DFT results

alpha-Dy2S3
functional: DFT-r2SCAN
mean Bader charge (Dy): 1.95 e
mean Bader charge (S): -1.30 e

orthorhombic MgSc8 (Fmmm, orthorhombic)
functional: DFT-r2SCAN
mean Bader charge (Mg): -0.81 e

monoclinic Mn3VP4 (Pm, monoclinic)
functional: DFT-r2SCAN
mean Bader charge (V): 1.20 e
mean Bader charge (Mn): 0.80 e
mean Bader charge (P): -0.90 e

monoclinic AlTlRb2Cl6 (P2_1/c, monoclinic)
functional: r2SCAN+rVV10
mean Bader charge (Rb): 0.88 e
mean Bader charge (Tl): 0.75 e
mean Bader charge (Al): 2.47 e
mean Bader charge (Cl): -0.83 e

cubic Bi3Ba4 (I-43d, cubic)
functional: r2SCAN+rVV10
mean Bader charge (Ba): 1.23 e
mean Bader charge (Bi): -1.65 e

orthorhombic CuPd3Ca3 (Cmcm, orthorhombic)
functional: DFT-r2SCAN
mean Bader charge (Ca): 1.35 e
mean Bader charge (Pd): -1.24 e
mean Bader charge (Cu): -0.32 e

monoclinic CuK2P4O12 (Cc, monoclinic)
functional: r2SCAN+U
mean Bader charge (K): 0.90 e
mean Bader charge (Cu): 1.38 e
mean Bader charge (P): 3.87 e
mean Bader charge (O): -1.55 e

monoclinic In3Ti4Hf2 (C2/m, monoclinic)
functional: DFT-r2SCAN
mean Bader charge (Hf): 0.49 e
mean Bader charge (Ti): 0.62 e
mean Bader charge (In): -1.15 e